Calculated properties

Formula  Space group  Case  Method  Remark  Result  observed
LiAg  R-3m, no. 166  -  DFT-PBE  -  density 5.704 g/cm³; mean distance to the nearest neighbour 2.812 Å; lattice constant a 2.931 Å; lattice constant c 13.47 Å; mean distance from the Ag site to its 12 nearest neighbours 2.872 Å  LiAg (CsCl type, Pm-3m): density = 5.99 g/cm³
WTi₃O₈  C2/m, no. 12  +0.75% biaxial strain parallel to (010)  DFT (LDA)  -  magnetic moment 0.0 μB/atom  -
Co3NiSi8  C2/m  +1.5% biaxial strain in the (100) plane  GFN1-xTB (tight binding)  -  volume 14 Å³/atom  -
Sr₂OCl₂  Cmmm, no. 65  -  DFT-PBE  doubtful  hole mass (harmonic mean over directions) 2.210 m_e  -